formula; case; theory; remark; result
reaction Ti(N(CH3)2)2Cl2* + H* → Ti(N(CH3)2)Cl2* + HN(CH3)2* on Si-terminated C54-TiSi2(111); -; harmonic transition-state theory on RPBE//rev-vdW-DF2; -; "log10(kf/s⁻¹) at 200 °C, per site at unit coverages 2.1; log10(kf/s⁻¹) at 300 °C, per site at unit coverages 4.2; log10(kf/s⁻¹) at 400 °C, per site at unit coverages 5.7; log10 of the reverse rate constant in s⁻¹ at 300 °C, per site at unit coverages 0.5"
splitting of a free RuH2F2 molecule into neutral RuHF2 and H fragments; -; CCSD(T)//ωB97X-D3(BJ); not checked against measurements; bond dissociation energy (BDE) at 0 K 2.41 eV
a-InGaO (In:Ga = 1:5); "Ga atom (neighbours O at 1.93, 1.94, 1.97 and 2.03 Å; H at 1.58 Å; nearest metal Ga at 2.73 Å; 1.58 Å from the defect) at an O vacancy holding two H (charge 0; as two H on metals; the missing O was bonded to 3 Ga; nearest metals Ga at 2.0 Å, Ga at 2.0 Å, Ga at 2.5 Å, Ga at 3.2 Å and Ga at 3.6 Å)"; r2SCAN; "not checked against measurements; a learned potential made the glass; with the core hole its sign may differ"; "initial-state ΔBE(Ga 1s) vs. the Ga mean in the defect-free film -0.18 eV; initial-state Ga 1s core-level binding energy shift relative to the same atom in the defect-free structure -0.23 eV"
amorphous La2Hf2O7 with one added Cu atom; Fermi level in the centre of the gap; r2SCAN; "not checked against measurements; a learned potential made the glass"; energetically favoured charge state 1 e